Computed values

Formula & Space group & System & Functional & Remark & Result \\
\hline
Ru$_2$Al$_3$ & I4/mmm & freestanding 1.43 nm (001) film, 10 atomic layers thick, Al surface and Ru subsurface layers on each side, 1.26 Å apart before relaxation & PBEsol on rescaled r2SCAN geometries & - & density of states at the Fermi level 0.205 states/(eV atom) \\
4H-silicon carbide & P6$_3$mc & substitutional As on the Si site next to antisite Si on the C sublattice (As$_{Si}$–Si$_{C}$), most stable geometry for each charge state & HSE06 & not checked against measurements & relaxation volume for q = -1, E$_F$ at the VBM 20.3 Å3; relaxation volume in charge state -1 with the Fermi level at the conduction band minimum 19.9 Å3; linear strain dependence of the formation energy under in-plane biaxial tension on (001), defect charge -1, Fermi level pinned at the valence band edge -425 meV/%; minimum ∂E$_{form}$/∂ε over orientations, uniaxial tension along [100] with lateral relaxation, charge state -1, Fermi level at E$_v$ -245 meV/%; maximum strain derivative of the defect formation energy over orientations, uniaxial tension along [100], charge state -1, Fermi level at the VBM -129 meV/% \\
ditungsten carbide (W$_2$C) & P$\bar{3}$1m & substitutional Ge on the C site (Ge$_{C}$), energetically preferred site among the inequivalent ones & r2SCAN & not checked against measurements & defect formation energy of dissolved Ge, carbon chemical potential from diamond, Ge from its bulk 4.66 eV \\
non-crystalline In–Ga–Zn oxide with [In]:[Ga]:[Zn] = 1:3:6 & - & O atom (bonded to 2 In and 2 Zn; 3.15 Å from the defect) at interstitial H (charge +1; as a hydroxyl; nearest metals Zn at 2.3 Å, Ga at 2.5 Å, Ga at 2.6 Å, Zn at 2.7 Å and Ga at 3.1 Å) & LAK on r2SCAN geometries & such values missed their lab check; a learned potential made the glass & C_Q(¹⁷O) 2.16 MHz \\
O-vacancy defect close to the Al$_2$O$_3$-on-In$_{0.5}$Ga$_{0.5}$As(001) interface (In$_{0.5}$Ga$_{0.5}$As termination: As) & - & 1.3 Å into the amorphous Al2O3 from interface 2, the lower As-terminated (001) face of In0.5Ga0.5As against Al2O3, at a site bonded to 3 Al & TASK & one site in one model; shallow levels aren't counted; includes a wider rearrangement of the stack; a lower structure may be missing & thermodynamically stable charge state for E$_F$ at the In$_{0.5}$Ga$_{0.5}$As valence band maximum 2 e; stable charge state for the Fermi level at the In$_{0.5}$Ga$_{0.5}$As conduction band minimum 0.00 e \\
monoclinic hafnium oxide & - & substitutional Ba on the Hf site next to substitutional N on the O site (Ba$_{Hf}$–N$_{O}$), charge +3, on the O site with 3 Hf at 2.04 to 2.14 Å, atom: N with 2 O at 1.26 to 1.29 Å, 2 Hf at 2.24 to 2.91 Å and 1 Ba at 2.82 Å, part of the defect & r2SCAN & - & N Bader charge q (ground state) 0.53 e \\
SiO2 on Si0.75Ge0.25(001) strained to Si & - & Si dangling bond (backed by two Si and one Ge, a model of the Pb1 centre) with B in place of the Si near the interface, 1.0 Å into the Si0.75Ge0.25 from interface 1 & HISS & one site in one model; shallow levels aren't counted & charge state stable throughout the band gap of Si$_{0.75}$Ge$_{0.25}$ 0.00 e \\
T-phase (P4mm) PbZr$_{0.5}$Ti$_{0.5}$O$_3$ (001) layer between two grounded Pd (001) contacts & - & film 17 cation planes thick, (Zr,Ti)O$_2$ termination, ordered-alloy model, Pd (fcc) strained to fit the film, abrupt monodomain interfaces & RPBE on r2SCAN+rVV10 geometries & the same calculation in r2SCAN+rVV10 missed its lab check; sensitive to spin; includes any change in the interface's bonding & switching-induced shift of the electron injection barrier (P away from minus toward the electrode) 1.12 eV \\
cubic yttrium oxide & - & substitutional Si on the Y site next to substitutional Si on the Y site (Si$_{Y}$–Si$_{Y}$), charge +1, spin 1/2, on the Y site with 6 O at a mean 2.28 Å and the Y site with 6 O at a mean 2.28 Å, about C1 symmetry, nucleus: Y with 6 O at 2.25 to 2.81 Å, 3.82 Å from the atom with the most spin & HSE06 & hardly checked against measurements for such a metal; this charge is never the stable one; the orbital term is left out, and may be large; the isotropic part lacks core polarization & ⁸⁹Y HFC principal value (smallest in magnitude) -59.6 MHz; ⁸⁹Y HFC principal value (middle in magnitude) -61.3 MHz; largest-magnitude principal value of the ⁸⁹Y hyperfine tensor -76.2 MHz \\
InAl$_3$As$_4$ & P$\bar{4}$3m & substitutional Na on the In site (Na$_{In}$), alloy with ordered site occupancies & HSE06 & not converged with the cell's size & charge-state transition level (0/-1) referenced to the VBM 0.58 eV; charge-state transition level (0/-1) under the CBM 1.57 eV; charge-state transition level (-1/-2) referenced to the VBM 0.84 eV; charge-state transition level (-1/-2) under the CBM 1.31 eV \\
saddle point for the gas-phase Ni(CH$_2$CHCH$_2$)$_2$ + HBr → Ni(CH$_2$CHCH$_2$)Br + CH$_3$CHCH$_2$ protonolysis reaction & - & on the singlet potential energy surface & ωB97X-D3(BJ) & - & magnitude of the imaginary vibrational frequency 714 cm-1; d(Ni–H) of the additional bond between the reactants 1.68 Å; Ni-H Mayer bond order (extra bond between the reactants) 0.23; overall charge on the first reactant's atoms by Hirshfeld (stockholder) partitioning 0.11 e \\
trinickel silicide (Ni$_3$Si) & Pm$\bar{3}$m & Rh diffusing by the vacancy mechanism, substituting for Ni, as a complex with a vacant Ni site & r2SCAN & not checked against measurements & solute–vacancy binding enthalpy at 0 K (positive when the pair is bound) 0.10 eV \\
amorphous oxide of In and Ga in the atomic ratio 1:1 & - & O atom (bonded to 2 In and 1 Ga; 3.75 Å from the defect) at interstitial H (charge +1; as a hydroxyl; nearest metals In at 2.7 Å, In at 2.7 Å, In at 2.8 Å, Ga at 3.0 Å and Ga at 3.4 Å) & r2SCAN & not checked against measurements; a learned potential made the glass; without the cell's charged background, about 0.2 eV higher per unit of positive charge; with the core hole its sign may differ & initial-state O 1s binding energy relative to the average for oxygen in the defect-free film 0.52 eV; defect-induced initial-state shift in the O 1s binding energy of the same atom 0.12 eV \\
low-density amorphous InGaZnO$_4$ (5.53 g/cm³) & - & O atom (bonded to 2 Ga and 2 Zn; 3.04 Å from the defect) at interstitial H (charge +1; as a hydroxyl; nearest metals Zn at 2.4 Å, Ga at 2.7 Å, Zn at 2.8 Å, Ga at 2.8 Å and Zn at 2.9 Å) & LAK on r2SCAN geometries & such values missed their lab check; a learned potential made the glass & C_Q(¹⁷O) -3.92 MHz \\
zinc selenide (ZnSe) & F$\bar{4}$3m & As substituting for Se at the Zn core of a 30° Shockley partial, Burgers vector 1/6⟨112⟩, line along ⟨110⟩, glide plane (111), core structure: glide set, unreconstructed, one defect per 16.0 Å of line & HSE06 on r2SCAN geometries & the same calculation in r2SCAN missed its lab check in Si; includes the potential of a charged line, which depends on the cell & defect–dislocation interaction energy at defect charge q = -1, with attraction counted as positive 0.72 eV \\
non-crystalline In–Ga–Zn oxide with [In]:[Ga]:[Zn] = 3:2:1 & - & metal atom (of those within 4 Å) whose 1s level changes most at interstitial H (charge +1) & HSE06 ΔSCF on r2SCAN geometries & not checked against measurements; a learned potential made the glass; without the cell's charged background, about 0.2 eV higher per unit of positive charge; some sites include a lasting rearrangement of the glass & average Ga 2p binding energy shift for 16 sites occupied by Ga, with respect to the Ga average in the defect-free film 0.19 eV; Ga 2p XPS binding-energy shift from the element's average in the defect-free film (lowest of 16 sites occupied by Ga) -0.40 eV; Ga 2p core-level binding energy shift relative to the Ga average in the defect-free film (maximum over 16 sites where the atom is Ga) 0.68 eV; mean Ga 2p binding energy of the 12 sites bound to 4 O minus that of all Ga atoms in the defect-free film 0.22 eV; mean Ga 2p binding energy of the 4 sites bound to 5 O minus that of all Ga atoms in the defect-free film 0.11 eV; average In 3d binding energy shift for 12 sites occupied by In, with respect to the In average in the defect-free film 0.23 eV \\
Si(100)-(2×1):Br with one Br per dimer Si atom & - & recoil ejection of Si from the surface, kick along the outward normal to Si, 4 Si-Si bonds to the surface, 3.31 Å below the highest atom, 1.18 nm² cell at 0 K, one trajectory at 17.93 eV recoil & r2SCAN molecular dynamics & - & perpendicular kinetic energy E$_⊥$ of Si at 116.45 fs 1.69 eV \\
Zn on Ta's site in amorphous Ta40W35Si25 & - & mean over sites & r2SCAN & not checked against measurements; a learned potential made the glass; only 2 sites gave a value & E$_f$ of the substitutional defect relative to bulk Zn and bulk Ta 1.10 eV \\
gas-phase reaction Ru(dmpd)2 + C6H5OH → Ru(OC6H5)(dmpd) + Hdmpd & - & second reactant: a molecular model of a phenolic hydroxyl; surface modeled: an oxidised carbon mask, or a resist; Hdmpd: 2,4-dimethyl-1,3-pentadiene, dmpd: 2,4-dimethylpentadienyl & PBE0-D3(BJ)//ωB97X-D3(BJ) & not checked against measurements & enthalpy of reaction at 298 K 125.8 kJ/mol \\
Zn on Hf's site near the interface of amorphous HfO2 on amorphous InGaZn4O7 & - & 1.9 Å into the amorphous HfO2 from interface 2, at a site bonded to 8 O & TASK & one site in one model; includes a wider rearrangement of the stack; involves a charge at which the stack's own anions bond to each other; not converged with the cell's size; the same calculation in HSE06 missed its lab check & thermodynamic transition level ε(0/-2) relative to the valence band maximum of amorphous InGaZn$_4$O$_7$ 0.92 eV \\
uncovered (111) face of rhodium & - & band of the symmetric C-H stretch of CH3 bonded to Si (3 modes per cell) at the reacting site after the step SiMe3(NMe2) → SiMe3* + NMe2*, lateral cell size 1.0 nm² & r2SCAN+rVV10 & not checked against measurements; the product may have lower forms & out-of-plane IR intensity per cell 4.6 km/mol \\
adsorbate-free β-Si$_3$N$_4$(0001) & - & C atom (bonded to 2 F and 2 C; C-F 1.31 to 1.42 Å, C-C 1.57 Å) of intact adsorbed octafluorocyclobutane, adsorbate coverage of 0.67 per nm² & r2SCAN ΔSCF on r2SCAN+rVV10 geometries & not checked against measurements; the surface is metastable, as it has a lower form; at best metastable, as a reacted form is lower; less sure, as electrons probably drifted into a level that the hole pulls down & core-level C 1s binding-energy shift (relative to C bonded to 2 F and 2 C in gaseous C4F8) -0.53 eV; final-state (screening) part of the C 1s shift (relative to C bonded to 2 F and 2 C in gaseous C4F8) -1.80 eV \\
non-crystalline In–Ga–Zn oxide with [In]:[Ga]:[Zn] = 3:1:2 & - & O atom (bonded to 2 In, 1 Ga and 1 Zn; 3.53 Å from the defect) at an O vacancy holding one H (charge -1; as H on metal; the missing O was bonded to 3 In and 1 Ga; nearest metals In at 2.0 Å, Ga at 2.1 Å, In at 2.2 Å, In at 2.2 Å and Zn at 3.3 Å) & HSE06 on r2SCAN geometries & such values missed their lab check; a learned potential made the glass; it may ionize in a larger cell; metals trap two of the electrons, and in HSE06 such forms are almost never as stable as charge +1 & C_Q(¹⁷O) -1.21 MHz \\
CH$_3$O on PF$_3$-precovered Ir(111) (2.9 PF$_3$/nm²) & - & simulation cell of 1.03 nm² in the surface plane & rev-vdW-DF2 & this method missed its lab check on clean surfaces & formation energy E$_f$ with respect to gaseous CH$_4$, H$_2$O and H$_2$ 1.11 eV; E$_{ads}$ − E$_{ads}$(clean surface), positive if weaker -0.01 eV \\
gaseous Ti(GeH3)(NMe2)3 & - & name: tris(dimethylamido)(germyl)titanium & ωB97M-V//ωB97X-D3(BJ) & - & Ti 3d character of the excess-electron orbital in the relaxed anion 93 %; r$_{rms}$ (added-electron orbital, anion at its optimized geometry) 1.2 Å \\
amorphous In-Ga oxide (In:Ga = 2:1) & - & O atom (bonded to 3 In and 1 Ga; 2.79 Å from the defect) at an O vacancy holding two H (charge 0; as two H on metals; the missing O was bonded to 2 In and 1 Ga; nearest metals Ga at 1.9 Å, In at 2.0 Å, In at 2.1 Å, In at 3.4 Å and In at 3.8 Å) & LAK on r2SCAN geometries & such values missed their lab check; a learned potential made the glass; the structure isn't a minimum in HSE06; includes a lasting rearrangement of the glass; the sign means little, as η is near 1 & C_Q(¹⁷O) -2.63 MHz \\
wurtzite AlN co-doped with Zn (4.17% of cation sites) and Sn (4.17% of cation sites) & - & zero stress, single Al$_{44}$Zn$_2$Sn$_2$N$_{48}$ SQS, lowest-energy unconstrained switching path found, 48 f.u. reversed & r2SCAN+rVV10 & not checked against measurements & barrier height for polarization switching 91.2 meV per formula unit \\
ZrF$_4$ (bulk) & C2/c & etch reaction ZrF4(s) + 2 N2H4(g) → ZrF4(N2H4)2(g) & RPBE//r2SCAN+rVV10 & only r2SCAN+rVV10 has a lab check's verdict & overall energy of reaction per atom etched -0.85 eV \\
non-crystalline In–Ga–Zn oxide with [In]:[Ga]:[Zn] = 1:2:1 & - & O atom (bonded to 3 Ga; 2.73 Å from the defect) at an O vacancy holding two H (charge +2; as one H on metal and a hydroxyl; the missing O was bonded to 2 Ga and 1 Zn; nearest metals Ga at 1.6 Å, Zn at 2.7 Å, Ga at 2.8 Å, Ga at 2.8 Å and Ga at 3.1 Å) & HSE06 on r2SCAN geometries & such values missed their lab check; a learned potential made the glass & C_Q(¹⁷O) 6.04 MHz \\
reaction Hf(HN(CH3)2)(N(CH3)2)2CpN* → Hf(N(CH3)2)2CpN* + HN(CH3)2* on Hf/N-terminated HfN(100) & - & - & harmonic transition-state theory on r2SCAN+rVV10//rev-vdW-DF2 & the same calculation in rev-vdW-DF2 missed its lab check on barriers; the barrier may be far too high, as the path may not begin at the reactant's lowest pose & log10 k$_{fwd}$ (s⁻¹) at 200 °C 2.0; log10 k$_{fwd}$ (s⁻¹) at 300 °C 4.2; log10 k$_{fwd}$ (s⁻¹) at 400 °C 5.8; log10 of the reverse rate constant in s⁻¹ at 300 °C, per site at unit coverages 0.8 \\
clean Cu$_2$O(111) slab & - & surface O atom (bonded to 3 Cu, and to Si of the adsorbate; level with the adsorbate-free surface's top heavy atom) beside reacted SiH2Cl2 (split into ClH2Si (on Cu and O) and Cl (on Cu)), adsorbate coverage of 0.81 per nm² & r2SCAN+rVV10 & another termination may be more stable; the surface is metastable, as it has a lower form; includes a rearrangement of the slab; other products may be lower & length of the shortest oxygen–copper bond 1.89 Å; longest O–Cu bond length 2.03 Å; d(O–Si_ads) 1.64 Å \\
beta-gallium oxide & C2/m & substitutional Al on the Ga site next to substitutional Ti on the Ga site (Al$_{Ga}$–Ti$_{Ga}$), charge 0, spin 1/2, on the Ga site with 6 O at a mean 2.00 Å and the Ga site with 6 O at a mean 2.00 Å, about C1 symmetry, nucleus: Ga with 4 O at 1.83 to 1.87 Å, 3.29 Å from the atom with the most spin & r2SCAN on HSE06 geometries & the sign means little, as η is near 1 & nuclear quadrupole coupling constant (NQCC) of gallium-69 15.1 MHz \\